First-principles data

CdZn3SSe3 (space group P3m1)
functional: HSE06 hybrid DFT
energy of formation: -0.84 eV/atom

TaNbMoNi (space group F-43m)
functional: HSE06 hybrid DFT
remark: doubtful: it includes the strain energy of another functional's geometry
energy of formation: -0.03 eV/atom

LiZnAs (space group #186)
functional: PET-OMAD-S (machine-learned potential)
energy of formation: -0.49 eV/atom

CoV₂O₆ (space group #12)
functional: DFT (PBEsol)
energy of formation: -2.00 eV/atom